Computed values

[r2SCAN+rVV10 with HSE06 band edges] ordered Hg0.5Cd0.5S (Pmn21, No. 31), Hg(Cd) center, Δμ at the growth limit of lowest defect ΔHf: defect formation enthalpy with the Fermi energy at midgap = 0.10 eV
[r2SCAN with HSE06 band edges] Ag2GaBSe4 (I-4, No. 82), Si(Ga) center, Δμ at the growth limit of lowest defect ΔHf: defect formation enthalpy with the Fermi energy at midgap = 1.27 eV
[r2SCAN+rVV10 with HSE06 band edges] K3Au3Sb2 (R-3m, No. 166), H(i) center, Δμ at the growth limit of lowest defect ΔHf: defect formation enthalpy with the Fermi energy at midgap = 1.44 eV
[r2SCAN with HSE06 band edges] ordered ZnTe0.125Se0.875 (F-43m, No. 216), Al(Zn) center, Wyck. 16e, frac. coords 0.13 0.13 0.13, defect's lowest-energy growth limit: defect formation enthalpy with the Fermi energy at midgap = -0.26 eV
[r2SCAN+rVV10 with HSE06 band edges] Sc2CF2 (P-3m1, No. 164), S(F) center, Δμ at the growth limit of lowest defect ΔHf: defect formation enthalpy with the Fermi energy at midgap = 2.25 eV
[r2SCAN+rVV10 with HSE06 band edges] 1T-ZrSe2 (P-3m1), Nb on Zr's site, in the growth that favours it most: defect formation enthalpy with the Fermi energy at midgap = 0.63 eV
[r2SCAN with HSE06 band edges] Li4UO5 (I4/m, No. 87), Cl(O) center, 8h site at (0.09, 0.71, 0), under the most favorable growth conditions for the defect: defect formation enthalpy with the Fermi energy at midgap = 1.19 eV
[r2SCAN+rVV10 with HSE06 band edges] K3AlP2 (P-1, No. 2), V(K) center, Wyckoff position 2i (0.33, 0.62, 0.48), at the chemical potential limit that most favours the defect (remark: further charges may be stable): defect formation enthalpy with the Fermi energy at midgap = 0.48 eV
[r2SCAN with HSE06 band edges] BaP10 (Cmc21, No. 36), Si(P) center, Wyckoff 4a (0, 0.41, 0.22), at the chemical potential limit that most favors the defect: defect formation enthalpy with the Fermi energy at midgap = 1.26 eV
[r2SCAN with HSE06 band edges] spinel tritin tetranitride (Fd-3m, No. 227), Fe(Sn) center, 16d site (0.5, 0.5, 0.5), in equilibrium with the host's decomposition products (remark: further charges may be stable): defect formation enthalpy with the Fermi energy at midgap = 1.31 eV
[r2SCAN with HSE06 band edges] Lu3AlO6 (Cmc21), Zr on Lu's site, site 4a at 0 0.1 0, in the growth that favours it most (remark: further charges may be stable): defect formation enthalpy with the Fermi energy at midgap = -1.02 eV
[r2SCAN with HSE06 band edges] ordered Ge0.75Si0.25O2 (P3221, No. 154), Si(Ge) center, Wyckoff 6c, x = 0.23, y = 0.73, z = 0.01, in the chemical potential limit that most favors the defect (remark: Its formation energy is below zero at every Fermi level, so either the crystal takes up this defect in bulk, or a competing phase that would limit it isn't listed): defect formation enthalpy with the Fermi energy at midgap = -0.27 eV